Relaxed structures from a DFT study of these cases:
- the sublimation Hf2(C7H17N2O)2(OEt)6(s) → Hf2(C7H17N2O)2(OEt)6(g) (C7H17N2O has SMILES CN(C)CC([O-])CN(C)C); molecular crystal, hypothetical packing copied from the Ti analogue, an ordered model of a disordered crystal
- the sublimation 1/2 Hf2(C7H17N2O)2(OEt)6(s) → HfC13H32N2O4(g) (C7H17N2O has SMILES CN(C)CC([O-])CN(C)C); molecular crystal, hypothetical packing copied from the Ti analogue, an ordered model of a disordered crystal
- solid Hf2(C7H17N2O)2(OEt)6 (C7H17N2O has SMILES CN(C)CC([O-])CN(C)C); molecular crystal, hypothetical packing copied from the Ti analogue, an ordered model of a disordered crystal
- gaseous Hf2(C7H17N2O)2(OEt)6 (C7H17N2O has SMILES CN(C)CC([O-])CN(C)C); hypothetical packing copied from the Ti analogue, an ordered model of a disordered crystal
- gaseous HfC13H32N2O4, the monomer of Hf2(C7H17N2O)2(OEt)6 (C7H17N2O has SMILES CN(C)CC([O-])CN(C)C); hypothetical packing copied from the Ti analogue, an ordered model of a disordered crystal

They can include metastable forms, forms that only their symmetry keeps from distorting, and reference structures, such as a clean host or a free molecule. Many lattices were held, and may come from another functional.

The crystal (HfC13H32N2O4), relaxed in rev-vdW-DF2 with the lattice free:
{"group": "P-1", "cell": {"a": 9.123, "b": 12.742, "c": 16.648, "alpha": 71.53, "beta": 76.78, "gamma": 82.5}, "sites": [["C", "2i", 0.0353, 0.8366, 0.5373], ["C", "2i", 0.0685, 0.946, 0.8033], ["C", "2i", 0.0881, 0.8209, 0.817], ["C", "2i", 0.1031, 0.7266, 0.5878], ["C", "2i", 0.1456, 0.7546, 0.1044], ["C", "2i", 0.1555, 0.4116, 0.196], ["C", "2i", 0.1617, 0.8784, 0.0608], ["C", "2i", 0.1659, 0.5934, 0.393], ["C", "2i", 0.1673, 0.1246, 0.7342], ["C", "2i", 0.1731, 0.0029, 0.6499], ["C", "2i", 0.202, 0.4103, 0.6896], ["C", "2i", 0.2104, 0.4416, 0.0987], ["C", "2i", 0.2303, 0.4315, 0.5925], ["C", "2i", 0.2396, 0.5956, 0.8124], ["C", "2i", 0.2454, 0.775, 0.8342], ["C", "2i", 0.2865, 0.2414, 0.9266], ["C", "2i", 0.2925, 0.1165, 0.2316], ["C", "2i", 0.2948, 0.7629, 0.325], ["C", "2i", 0.3583, 0.2555, 0.4282], ["C", "2i", 0.3892, 0.6151, 0.9067], ["C", "2i", 0.4096, 0.5879, 0.3032], ["C", "2i", 0.4117, 0.9429, 0.3016], ["C", "2i", 0.4357, 0.2597, 0.9449], ["C", "2i", 0.4407, 0.8182, 0.3137], ["C", "2i", 0.4422, 0.1437, 0.4301], ["C", "2i", 0.4424, 0.0078, 0.1456], ["H", "2i", 0.0024, 0.1724, 0.5183], ["H", "2i", 0.0172, 0.6634, 0.6117], ["H", "2i", 0.0408, 0.7416, 0.1548], ["H", "2i", 0.0478, 0.0244, 0.2081], ["H", "2i", 0.0547, 0.1652, 0.7223], ["H", "2i", 0.0583, 0.0303, 0.6351], ["H", "2i", 0.0629, 0.133, 0.4215], ["H", "2i", 0.0633, 0.9158, 0.0313], ["H", "2i", 0.0701, 0.8033, 0.7587], ["H", "2i", 0.0767, 0.9592, 0.8646], ["H", "2i", 0.0828, 0.4801, 0.2139], ["H", "2i", 0.0842, 0.3897, 0.719], ["H", "2i", 0.0926, 0.336, 0.2205], ["H", "2i", 0.093, 0.6293, 0.4414], ["H", "2i", 0.1115, 0.6108, 0.3367], ["H", "2i", 0.1197, 0.8998, 0.5129], ["H", "2i", 0.1338, 0.7359, 0.6459], ["H", "2i", 0.1351, 0.6221, 0.7877], ["H", "2i", 0.1461, 0.4952, 0.5654], ["H", "2i", 0.1697, 0.9209, 0.1078], ["H", "2i", 0.1791, 0.129, 0.7975], ["H", "2i", 0.1809, 0.503, 0.421], ["H", "2i", 0.1998, 0.9177, 0.6459], ["H", "2i", 0.2049, 0.7958, 0.3691], ["H", "2i", 0.2106, 0.1133, 0.2923], ["H", "2i", 0.2185, 0.3551, 0.5771], ["H", "2i", 0.2222, 0.4848, 0.7045], ["H", "2i", 0.2368, 0.1615, 0.1771], ["H", "2i", 0.2409, 0.5056, 0.8442], ["H", "2i", 0.2411, 0.7187, 0.1377], ["H", "2i", 0.2444, 0.1609, 0.9706], ["H", "2i", 0.253, 0.3959, 0.228], ["H", "2i", 0.2555, 0.0564, 0.5997], ["H", "2i", 0.2559, 0.1712, 0.6836], ["H", "2i", 0.2577, 0.7808, 0.2628], ["H", "2i", 0.2584, 0.2445, 0.4821], ["H", "2i", 0.2637, 0.8929, 0.0092], ["H", "2i", 0.2729, 0.8122, 0.88], ["H", "2i", 0.2751, 0.3404, 0.7199], ["H", "2i", 0.2766, 0.3704, 0.0808], ["H", "2i", 0.284, 0.5114, 0.0776], ["H", "2i", 0.3035, 0.2367, 0.8596], ["H", "2i", 0.3148, 0.2913, 0.3674], ["H", "2i", 0.3334, 0.7956, 0.7743], ["H", "2i", 0.3343, 0.9519, 0.3611], ["H", "2i", 0.337, 0.615, 0.7572], ["H", "2i", 0.3527, 0.5986, 0.2487], ["H", "2i", 0.3666, 0.084, 0.4282], ["H", "2i", 0.3844, 0.054, 0.0924], ["H", "2i", 0.3885, 0.1642, 0.2294], ["H", "2i", 0.394, 0.5243, 0.9343], ["H", "2i", 0.3944, 0.6534, 0.9565], ["H", "2i", 0.4216, 0.2588, 0.0126], ["H", "2i", 0.4291, 0.499, 0.3356], ["H", "2i", 0.4517, 0.9511, 0.863], ["H", "2i", 0.4634, 0.8479, 0.6258], ["H", "2i", 0.4744, 0.9237, 0.1403], ["H", "2i", 0.477, 0.1951, 0.7434], ["H", "2i", 0.4773, 0.3403, 0.9026], ["H", "2i", 0.4778, 0.8059, 0.066], ["H", "2i", 0.4796, 0.0228, 0.7025], ["H", "2i", 0.4815, 0.3745, 0.7223], ["H", "2i", 0.4871, 0.6381, 0.8525], ["H", "2i", 0.488, 0.1099, 0.4896], ["Hf", "2i", 0.0134, 0.6405, 0.9906], ["Hf", "2i", 0.4339, 0.6392, 0.4892], ["N", "2i", 0.1827, 0.0092, 0.7344], ["N", "2i", 0.2468, 0.6532, 0.8757], ["N", "2i", 0.3145, 0.6413, 0.3661], ["N", "2i", 0.3413, 0.0041, 0.228], ["O", "2i", 0.0211, 0.2314, 0.1112], ["O", "2i", 0.0883, 0.4739, 0.0524], ["O", "2i", 0.1426, 0.6989, 0.0442], ["O", "2i", 0.1781, 0.3282, 0.9368], ["O", "2i", 0.2311, 0.6895, 0.537], ["O", "2i", 0.3783, 0.47, 0.551], ["O", "2i", 0.4522, 0.3306, 0.4349], ["O", "2i", 0.4966, 0.2306, 0.6119]]}

A free molecule (26 C, 64 H, 2 Hf, 4 N and 8 O atoms), relaxed in rev-vdW-DF2:
104
pbc="F F F"
H -3.77 5.256 -5.263
H -2.492 6.02 -4.261
H -4.194 6.526 -4.07
H -5.425 3.711 -4.044
H -5.748 5.124 -2.985
H -5.251 3.575 -2.265
H 3.77 -5.256 5.263
H 2.492 -6.02 4.261
H 4.194 -6.526 4.07
H 5.425 -3.711 4.044
H 5.748 -5.124 2.985
H 5.251 -3.575 2.265
H 1.239 4.059 -3.641
H 2.417 5.293 -3.104
H 0.741 5.323 -2.484
H 2.273 -1.329 -4.233
H 1.504 -0.822 -5.763
H 0.523 -1.583 -4.481
H -2.273 1.329 4.233
H -1.504 0.822 5.763
H -0.523 1.583 4.481
H -1.239 -4.059 3.641
H -2.417 -5.293 3.104
H -0.741 -5.323 2.484
H 3.376 0.206 1.754
H 3.694 1.938 2.026
H 3.511 1.332 0.358
H -3.376 -0.206 -1.754
H -3.694 -1.938 -2.026
H -3.511 -1.332 -0.358
H 2.83 3.119 -1.932
H 2.329 4.376 -0.773
H 1.913 1.166 -4.304
H 0.162 0.906 -4.536
H -1.913 -1.166 4.304
H -0.162 -0.906 4.536
H -2.83 -3.119 1.932
H -2.329 -4.376 0.773
H -1.782 3.96 -3.567
H -3.066 2.926 -4.254
H 1.782 -3.96 3.567
H 3.066 -2.926 4.254
H 1.299 1.343 2.508
H 1.473 2.553 1.2
H -1.299 -1.343 -2.508
H -1.473 -2.553 -1.2
H -3.641 2.126 -1.982
H 3.641 -2.126 1.982
H -2.349 1.046 1.481
H -3.264 1.108 -0.05
H -3.568 2.346 1.211
H -0.328 3.988 0.809
H -0.769 2.728 2.01
H -1.915 4.059 1.656
H 2.349 -1.046 -1.481
H 3.264 -1.108 0.05
H 3.568 -2.346 -1.211
H 0.328 -3.988 -0.809
H 0.769 -2.728 -2.01
H 1.915 -4.059 -1.656
H -1.517 4.182 -1.17
H -3.169 4.022 -0.501
H 1.517 -4.182 1.17
H 3.169 -4.022 0.501
O 0.902 2.955 -1.212
O 0.9 0.396 -2.677
O -0.9 -0.396 2.677
O -0.902 -2.955 1.212
O -1.67 1.687 -2.381
O 1.67 -1.687 2.381
N -3.708 4.678 -3.196
N 3.708 -4.678 3.196
O 0.887 0.667 0.592
O -0.887 -0.667 -0.592
C -3.533 5.665 -4.252
C -5.098 4.247 -3.121
C 3.533 -5.665 4.252
C 5.098 -4.247 3.121
C 1.571 4.664 -2.783
C 1.362 -0.895 -4.673
C -1.362 0.895 4.673
C -1.571 -4.664 2.783
C 3.149 1.219 1.392
C -3.149 -1.219 -1.392
C 1.976 3.758 -1.625
C 1.075 0.476 -4.077
C -1.075 -0.476 4.077
C -1.976 -3.758 1.625
C -2.79 3.556 -3.374
C 2.79 -3.556 3.374
C 1.66 1.503 1.475
C -1.66 -1.503 -1.475
C -2.672 2.646 -2.146
C 2.672 -2.646 2.146
C -2.793 1.715 0.73
C -1.151 3.387 1.219
C 2.793 -1.715 -0.73
C 1.151 -3.387 -1.219
C -2.303 3.458 -0.899
C 2.303 -3.458 0.899
N -1.735 2.566 0.143
N 1.735 -2.566 -0.143
Hf -0.091 1.262 -1.228
Hf 0.091 -1.262 1.228

A free molecule (26 C, 64 H, 2 Hf, 4 N and 8 O atoms), relaxed in rev-vdW-DF2:
104
pbc="F F F"
H 4.134 -3.592 -6.385
H 4.416 -4.481 -4.853
H 5.772 -3.644 -5.657
H 4.284 -1.028 -6.278
H 5.929 -1.295 -5.611
H 4.759 -0.305 -4.708
H -4.324 4.262 5.529
H -4.536 4.681 3.797
H -5.912 4.029 4.729
H -4.392 1.762 6.129
H -5.991 1.742 5.313
H -4.718 0.613 4.792
H -0.639 -5.1 -0.196
H -0.494 -4.335 1.409
H 0.082 -6.009 1.163
H -0.753 -3.17 -3.904
H -1.815 -4.596 -3.678
H -0.326 -4.411 -2.703
H 0.178 4.059 3.05
H 1.717 4.95 3.249
H 0.936 4.86 1.643
H -1.97 5.11 1.446
H -2.443 6.028 -0.013
H -3.396 4.605 0.497
H 2.227 -0.049 3.014
H 1.561 -1.164 4.238
H 0.598 0.238 3.683
H 1.255 1.335 -3.328
H -0.061 2.398 -3.879
H 0.749 2.733 -2.323
H 2.023 -4.452 1.224
H 1.867 -5.176 -0.393
H -2.822 -2.602 -2.57
H -2.365 -3.815 -1.352
H 2.127 2.486 3.211
H 2.882 3.266 1.796
H -0.473 4.559 -0.498
H -1.892 4.063 -1.455
H 2.73 -3.311 -3.841
H 2.362 -2.118 -5.118
H -2.748 3.37 3.251
H -2.426 2.572 4.818
H 1.393 -2.244 2.025
H -0.224 -1.895 2.668
H -0.921 0.214 -2.934
H -1.53 1.651 -2.062
H 2.911 -0.273 -3.56
H -2.79 0.36 3.768
H 2.732 1.138 -0.005
H 2.715 1.005 -1.778
H 4.278 0.891 -0.904
H 3.525 -2.361 0.605
H 3.288 -0.744 1.342
H 4.785 -1.087 0.419
H -2.229 -1.217 2.309
H -3.787 -1.521 1.475
H -2.23 -1.786 0.61
H -3.434 1.332 -0.804
H -2.885 -0.344 -1.152
H -4.476 -0.064 -0.36
H 3.597 -2.603 -1.687
H 4.648 -1.208 -2.084
H -3.584 2.098 1.371
H -4.484 0.704 2.044
O 1.309 -3.204 -0.252
O -1.159 -2.146 -1.448
O 1.186 2.172 1.407
O -1.406 2.827 0.122
O 1.373 -1.399 -2.781
O -1.275 1.333 2.773
N 4.433 -2.392 -4.63
N -4.468 2.613 4.161
O 0.385 -0.712 1.072
O -0.121 0.53 -1.046
C 4.699 -3.584 -5.423
C 4.867 -1.197 -5.341
C -4.824 3.961 4.578
C -4.908 1.636 5.147
C 0 -5.015 0.696
C -1.168 -3.868 -3.162
C 1.139 4.302 2.571
C -2.378 5.02 0.427
C 1.307 -0.54 3.365
C 0.395 1.932 -2.991
C 1.378 -4.481 0.32
C -1.953 -3.108 -2.101
C 1.907 3.021 2.265
C -1.489 4.117 -0.421
C 3.026 -2.326 -4.243
C -3.037 2.514 3.884
C 0.702 -1.425 2.284
C -0.628 1.059 -2.286
C 2.725 -1.292 -3.154
C -2.638 1.248 3.118
C 3.199 0.638 -0.866
C 3.696 -1.284 0.477
C -2.748 -1.155 1.345
C -3.431 0.295 -0.444
C 3.598 -1.524 -1.918
C -3.472 1.106 1.836
N 3.017 -0.824 -0.746
N -2.755 0.243 0.866
Hf 0.616 -1.504 -0.932
Hf -0.488 1.298 0.928

A free molecule (13 C, 32 H, 1 Hf, 2 N and 4 O atoms), relaxed in rev-vdW-DF2:
52
pbc="F F F"
H -3.599 -3.339 2.867
H -4.243 -2.01 1.849
H -4.486 -1.974 3.617
H -1.631 -2.759 4.416
H -2.699 -1.472 5.066
H -1.088 -1.051 4.44
H -2.433 -1.022 -2.33
H -3.521 -0.045 -3.358
H -3.36 0.329 -1.619
H 3.793 -1.198 -3.358
H 3.913 -2.98 -3.312
H 3.914 -2.043 -1.79
H 2.826 1.509 -3.376
H 4.245 2.588 -3.245
H 2.63 3.167 -2.742
H -1.13 0.61 -3.734
H -2.052 1.96 -3.025
H 1.549 -2.271 -3.758
H 1.673 -3.117 -2.194
H 4.231 0.908 -1.382
H 4.054 2.563 -0.75
H -2.171 -1.7 0.932
H -1.186 -2.777 1.961
H 0.184 -0.842 2.681
H 1.929 2.382 1.611
H 1.634 0.764 2.285
H 0.804 2.185 3.009
H -1.31 2.751 0.035
H 0.301 3.481 0.283
H -0.861 3.413 1.652
H -1.849 0.705 0.98
H -1.349 1.073 2.657
O -0.757 1.011 -1.74
O 1.414 -1.082 -2.09
O 2.346 1.418 -0.705
O 0.303 -1.04 0.637
N -2.552 -1.467 2.973
C -3.777 -2.239 2.819
C -1.961 -1.702 4.284
C -2.813 -0.005 -2.515
C 3.488 -2.1 -2.804
C 3.299 2.293 -2.763
C -1.662 0.944 -2.821
C 1.97 -2.199 -2.737
C 3.548 1.78 -1.349
C -1.617 -1.75 1.886
C -0.464 -0.747 1.784
C 1.169 1.734 2.065
C -0.491 2.881 0.754
C -0.995 0.69 1.68
N 0.058 1.561 1.109
Hf 0.782 0.232 -0.832

A free molecule (13 C, 32 H, 1 Hf, 2 N and 4 O atoms), relaxed in rev-vdW-DF2:
52
pbc="F F F"
H -1.047 0.361 -3.934
H -0.226 -0.162 -2.426
H 0.241 1.38 -3.21
H -2.665 2.294 -3.791
H -1.276 3.236 -3.168
H -2.781 3.151 -2.217
H 0.919 3.713 0.431
H 0.511 2.829 -1.065
H 1.979 3.858 -0.997
H 2.568 -0.648 -2.811
H 3.477 -2.111 -3.291
H 3.936 -1.214 -1.814
H 1.362 -4.233 1.627
H 2.452 -4.56 3.006
H 2.86 -3.288 1.816
H 2.634 1.465 -0.808
H 2.96 2.297 0.733
H 1.283 -2.733 -2.239
H 2.653 -3.311 -1.254
H 0.465 -3.241 3.761
H 1.963 -2.299 3.955
H -2.886 -0.247 -2.389
H -3.547 1.143 -1.495
H -3.163 -0.769 -0.055
H -1.566 -1.078 3.45
H -2.408 -1.485 1.935
H -3.088 -0.217 3.013
H -0.319 2.138 2.347
H -0.322 0.933 3.664
H -1.81 1.884 3.332
H -1.479 1.751 0.369
H -3.064 1.353 1.127
O 1.327 1.044 0.74
O 1.638 -1.692 -0.503
O 0.736 -1.711 2.413
O -1.133 -0.922 -0.39
N -1.577 1.425 -2.151
C -0.602 0.711 -2.972
C -2.106 2.577 -2.868
C 1.343 3.164 -0.425
C 3.086 -1.543 -2.432
C 2.035 -3.768 2.364
C 2.151 1.965 0.055
C 2.132 -2.4 -1.61
C 1.282 -2.742 3.201
C -2.632 0.545 -1.649
C -2.292 -0.126 -0.309
C -2.154 -0.666 2.621
C -0.93 1.393 2.872
C -2.093 0.935 0.786
N -1.344 0.349 1.919
Hf 0.518 -0.729 0.735

A free molecule (13 C, 32 H, 1 Hf, 2 N and 4 O atoms), relaxed in rev-vdW-DF2:
52
pbc="F F F"
H 4.185 -0.224 1.078
H 3.403 0.14 -0.506
H 3.002 -1.367 0.355
H 2.846 -0.238 3.087
H 1.639 -1.327 2.301
H 1.11 0.2 3.023
H -2.059 -2.507 -0.894
H -3.01 -1.503 0.224
H -2.997 -3.282 0.418
H 1.536 -3.142 -0.99
H 1.707 -3.779 -2.654
H 0.171 -3.03 -2.128
H -0.759 0.334 -4.081
H -2.315 -0.316 -4.682
H -1.303 -1.283 -3.569
H -1.525 -2.244 2.135
H -0.567 -3.224 1.001
H 2.876 -1.58 -2.465
H 1.492 -1.45 -3.573
H -2.735 1.366 -2.89
H -3.244 -0.255 -2.35
H 3.26 2.092 0.656
H 2.739 2.063 2.361
H 1.536 3.723 0.827
H -2.789 1.988 0.091
H -1.455 3.126 -0.233
H -2.472 3.342 1.241
H -1.154 0.322 2.881
H -2.626 0.434 1.89
H -2.271 1.724 3.085
H 0.335 2.111 2.827
H -0.378 3.567 2.122
O -0.37 -1.186 0.797
O 1.244 -0.567 -1.735
O -1.517 0.466 -1.501
O 0.837 2.2 -0.389
N 2.134 0.378 1.169
C 3.252 -0.304 0.485
C 1.925 -0.282 2.471
C -2.383 -2.406 0.154
C 1.268 -2.972 -2.045
C -1.642 -0.264 -3.81
C -1.175 -2.298 1.081
C 1.767 -1.608 -2.511
C -2.358 0.358 -2.617
C 2.426 1.832 1.324
C 1.214 2.662 0.876
C -2.009 2.603 0.557
C -1.821 1.019 2.357
C 0.012 2.561 1.877
N -1.077 1.731 1.306
Hf 0.09 0.295 -0.43
